DFT results

Formula  Case  Functional  Remark  Net spin on all the Hf atoms [electrons]  Net spin on all the O atoms [electrons]  Net spin on all the Ru atoms [electrons]
monoclinic HfO2  Ru_i, charge state -1, total spin 1/2, approximate point group C1  DFT-HSE06  this charge is never the stable one  -0.01  0.17  0.85